Simulation summary

an O vacancy with added NH near the interface of amorphous SiO2 on amorphous InGaZnO4 (0.3 Å into the amorphous SiO2 from interface 1) was studied in HISS (remark: one site in one model; shallow levels aren't counted; the passivant doesn't stay bonded at the defect; includes a wider rearrangement of the stack; a more oxidized form may be more stable), where its thermodynamically stable charge state with EF at the valence band maximum of amorphous InGaZnO4 equals 6 e and its stable charge state with the Fermi level at the conduction band minimum of a-InGaZnO4 equals 0.00 e.
Te at the As position adjacent to O at the As position in GaAs (charge +1, spin 1/2, about C1 symmetry, nucleus: Ga with 1 O at 1.97 Å, 2 As at 2.44 to 2.48 Å and 1 Te at 2.74 Å, 3.84 Å from the atom with the most spin) was studied in DD-PBE0 on HSE06 geometries (remark: this charge is never the stable one; the isotropic part lacks core polarization), where its isotropic hyperfine parameter a(⁶⁹Ga) equals 180 MHz and its b(⁶⁹Ga) (axial hf term, A∥ = a + 2b) equals 4.09 MHz.
Within r2SCAN on r2SCAN+rVV10 geometries, phosphorus-doped 2H-MoS2 (P63/mmc) at a doping level of 5.8×10²⁰ atoms/cm³ (1.56% S-site substitution) (layered bulk, neutral dopants in a periodic supercell, undoped r2SCAN+rVV10 lattice parameters, without SOC) (remark: not checked against measurements) is found to have a hole Fermi energy measured down from the top of the valence band of 0.285 eV and an EC − EF of 1.264 eV.
the aqueous cleavage of the Zr-O bond of Zr(OH)F2-OZr(OH)3 (a cluster model of ZrO2) by H2O2 (keeping its O-O bond) (3 further explicit waters, etchant at 1 mol/L, an alternative to the lowest path found, a path on which the metal first binds the new group) was studied in r2SCAN-D4/SMD//B3LYP-D4 (remark: this method missed its lab check; the metal has fewer neighbors than in many solids, so may react far more easily than its film; the metal may hold too few waters; ωB97M-V's barriers on metals are below measured ones; forms with a further bridge, which can be much lower, were left out), where its maximum Gibbs energy rise from the reactants or any minimum to a later transition state at 25 °C equals 59.7 kJ/mol.
Hf migration by the vacancy mechanism in Ti2CN (I41/amd) (an ordered alloy, on Ti's site, paired with a vacancy of Ti) was studied in RPBE on r2SCAN geometries (remark: not checked against measurements), where its binding energy of the solute–vacancy pair (positive values mean binding) equals 0.14 eV.
Ag/Rh(111) (single adatom, B step, triangular microfacet) was studied in transition-state theory on PBEsol (remark: the same calculation in r2SCAN+rVV10 missed its lab check on barriers; the prefactor is assumed, and may be tenfold off), where its single-path rate of adatom descent at the step via atomic exchange at 25 °C equals 0.00016 s⁻¹, its single-path rate of adatom descent at the step via atomic exchange at 100 °C equals 0.25 s⁻¹, its single-path rate of adatom descent at the step via atomic exchange at 250 °C equals 1100 s⁻¹ and its single-path rate of adatom descent at the step via atomic exchange at 400 °C equals 120000 s⁻¹.
An O atom (bonded to 1 H at 0.98 Å and 2 Hf at 2.04 to 2.17 Å; bonded to the added H; 0.7 Å into the monoclinic HfO2 from the interface) at interstitial H (charge +1; 0.2 Å into the monoclinic HfO2 from the interface) in a stack of monoclinic HfO2(001)/amorphous SiO2 stack was studied in HSE06 (remark: one small model of the interface), where its q_O (IAO, ground state) equals -0.74 e.
Within r2SCAN on HSE06 geometries, In on Ga's site next to Mg on Ga's site in β-Ga2O3 (C2/m) (charge +1, spin 1, on the Ga site with 6 O at a mean 2.00 Å and the Ga site with 6 O at a mean 2.00 Å, about C1 symmetry) is found to have a net unpaired spin on all gallium atoms combined of -0.04 electrons, a net unpaired spin on all indium atoms combined of 0.00 electrons, a net unpaired spin on all magnesium atoms combined of -0.01 electrons and a net unpaired spin on all oxygen atoms combined of 2.05 electrons.
A H interstitial adjacent to a lattice vacancy in Ge (charge-state-specific ground-state geometry) was studied in r2SCAN (remark: the spin is unsure), where its minimum principal component of the elastic dipole tensor, charge state -1, Fermi level at the valence band maximum (positive for expansion) equals -6.8 eV, its second-largest principal value of the elastic dipole tensor Pij at q = -1 with the Fermi level at the valence band edge (positive sign for expansion) equals -6.8 eV and its most positive principal value of the elastic dipole tensor for charge state -1, Fermi level pinned at the VBM (positive for an expansive defect) equals 1.0 eV.
The band of the symmetric Si-C stretch of CH3 bonded to Si (one mode per cell) at the reacting site after the step SiMe3(NMe2) → SiMe3* + NMe2* on adsorbate-free GaN(10-10) (cell covering 1.0 square nanometres) was studied in PBEsol (remark: not checked against measurements; the product may have lower forms), where its integrated IR absorption intensity per cell, polarised along the surface normal equals 6.1 km/mol.
Within harmonic transition-state theory on RPBE//rev-vdW-DF2, the reaction CH2CHCH2* → CH2CHCH* + H* on Co/Si-terminated CoSi(100) precovered with 13.7 Si per nm² (1.17 nm² cell) (remark: the surface itself rearranges; the layer rearranges into a higher form than its reference, and a lower one may exist) is found to have a lg(k_fwd/s⁻¹) at 200 °C of -7.0, a lg(k_fwd/s⁻¹) at 300 °C of -3.4, a lg(k_fwd/s⁻¹) at 400 °C of -0.9 and a log10 of the backward rate constant in site⁻¹ s⁻¹ at 300 °C and unit coverages of -5.5.
the (30-34) symmetric tilt grain boundary about the [1-210] axis in hcp Zr was studied in LAK + Landauer transport (remark: the same calculation in r2SCAN missed its lab check), where its areal resistance equals 3.21 fΩ m², its average reflection probability R equals 61.8 % and its area-normalised Landauer conductance, G/A equals 0.1924 ×10¹⁵ S/m².
Within r2SCAN + Kubo-Greenwood on PBEsol geometries, randomly placed Mo atoms on Ta sites in Ta (Im-3m) (6.0 per 100 lattice sites, atoms at rest, averaged over directions) (remark: spin-orbit coupling, which is left out, would probably raise it) is found to have a residual electrical resistivity of 4.6 μΩ-cm and a residual resistivity per unit defect concentration of 0.77 μΩ cm per % of sites.
Within HSE06 ΔSCF on r2SCAN+rVV10 geometries, a C atom (in C8H21N2Si; bonded to 3 H and C; one of 4 alike) of reacted SiH2(NEt2)2 (split into C8H21N2Si (on N and Si) and H (on Si)) on clean β-Si3N4(0001) surface (at a coverage of 0.67/nm²) (remark: its lab check passed, but had no case like this; the surface is metastable, as it has a lower form; other products may be lower) is found to have a C 1s core-level binding energy (CLBE, from the surface's pre-adsorption vacuum level, aligned to one measured peak) of 290.85 eV.
N at the S position adjacent to C at the S position in tungstenite (WS2) (P6_3/mmc) (2H polytype, lattice parameters from experiment, C3v defect in the -1 charge state) was studied in PBEsol, where its bond length r(C–N) in the defect centre equals 1.633 Å.
Within DD-PBE0 on HSE06 geometries, a F interstitial adjacent to vanadium at the Si position in 4H-SiC (4H polytype, charge -2, spin 1, on the hexagonal site of Si, about Cs symmetry, nucleus: V with 1 F at 1.92 Å and 4 C at 2.03 to 2.09 Å, part of the defect and with the most spin) (remark: not checked against measurements) is found to have a ⁵¹V nuclear quadrupole coupling constant (NQCC) of 9.42 MHz.
polar orthorhombic Hf0.5Zr0.5O2 (space group Pca2_1) with 12.5% of the cations replaced by Al and 6.25% by Mo (fully relaxed, one Hf13Zr13Al4Mo2O64 SQS, lowest unconstrained polarization switching pathway found for 32 f.u.) was studied in r2SCAN+rVV10 (remark: the saddle is unconfirmed), where its VTS per cation equals 34.42 Å³ and its theoretical band gap (at the transition state) equals 2.22 eV.
Within r2SCAN+rVV10//rev-vdW-DF2, Al(CH3)2F adsorbate on D0₂₃-type ZrAl3(110), Al termination (remark: the same calculation in rev-vdW-DF2 missed its lab check; some starts fell apart, so it may be short-lived) is found to have an adsorbate binding energy (negative = attractive) of -1.79 eV and a formation energy relative to Al(s), CH4(g), HF(g) and H2(g) of -1.78 eV.
Within r2SCAN ΔSCF, a hydroxyl's O at an O vacancy holding two H (charge +2) in amorphous In-Ga oxide (In:Ga = 3:1) (remark: a learned potential made the glass; without the cell's charged background, about 0.2 eV higher per unit of positive charge; some sites include a lasting rearrangement of the glass) is found to have a mean O 1s core-level binding-energy shift over 8 sites (relative to the O mean in the defect-free film) of 1.69 eV, an O 1s core-level binding energy shift relative to the O average in the defect-free film (minimum over 8 sites) of 1.14 eV, an O 1s core-level binding energy shift relative to the O average in the defect-free film (maximum over 8 sites) of 2.41 eV, a mean O 1s binding-energy shift of the 4 sites coordinated by 2 In and 1 Ga, referenced to the mean for O in the defect-free film of 1.78 eV and an O 1s core-level shift (CLS) averaged over the 3 sites with 3 In as bonded neighbours and referenced to the mean O binding energy in the defect-free film of 1.56 eV.
The etch step (*C)2(*CH)CH + HCl(g) → (*C)2(*CH)CCl + H2(g) (HCl replacing H) on C(100)-(2×1):H diamond with one H per dimer C (computational cell spanning 1.01 nm² in the surface plane) was studied in r2SCAN+rVV10, where its ΔE_ZPE, adsorbed reactant to TS equals -0.17 eV, its ZPE(TS) − ZPE(separated reactants) equals -0.16 eV, its ZPE correction to E_ads (before reaction) equals 0.01 eV and its ZPVE term in ΔEr (sep. reactants → sep. products) equals -0.19 eV.
Within LDA, the 8-formula-unit perovskite SrHfO3 cell containing 1 Sc in place of Hf and 1 H on interstitial sites (lowest-energy config. found, stress = 0, SG P1, pseudocubic a ≤ b ≤ c) (remark: the same calculation in r2SCAN+rVV10 missed its lab check) is found to have a soft TO mode frequency for E ∥ c of 212 cm^-1.
SiHCl3* ⟶ SiCl3* + H* on a 5.1 nm⁻² F-precovered, Si-terminated IrSi(011) surface (b < a < c) (1.57 nm² of surface per periodic cell) was studied in rev-vdW-DF2 (remark: this method missed its lab check on clean surfaces' barriers), where its barrier height from the adsorbed reactant to the transition state equals 0.36 eV and its change in apparent activation energy relative to the clean surface, both measured from the gas phase equals 0.32 eV.
Within r2SCAN+rVV10, the reaction Ta-N + NH3 → Ta-NH2 + H-N of one molecule with one Ta-N bond in amorphous Ta3N5 (lowest found in a search over such bonds) (remark: barely checked against measurements; a learned potential made the glass; probably about 0.2 eV too low, to judge by coupled cluster on molecules; the search is unsure in glasses with a metal; the molecule may have easier ways to react; the attacked bond doesn't fully break) is found to have a reaction barrier measured from the free molecule and the empty glass of 0.38 eV.
Within PBEsol ΔSCF on r2SCAN+rVV10 geometries, a surface O atom (bonded to 3 Mo, and to Hf of the adsorbate; 0.1 Å above the adsorbate-free surface's top heavy atom; one of 2 alike) beside reacted Hf(NEtMe)4 (split into C9H24HfN3 (on Mo and O) and C3H8N (on Mo)) on Mo(110), with half a layer of O in threefold hollows (2×1) (coverage 0.55 per nm²) (remark: its lab check passed, but had no case like this; other products may be lower) is found to have an O 1s binding energy (referenced to the Fermi level, calibrated to one measured line) of 530.88 eV.